Computed values

Formula; Space group; Method; Superconducting temperature by isotropic Eliashberg theory [K]
SrAuSi; P-6m2; isotropic Eliashberg theory in PBEsol; 0.8
Ti₂NbIn; No. 225; isotropic Eliashberg theory in PBEsol; 0.3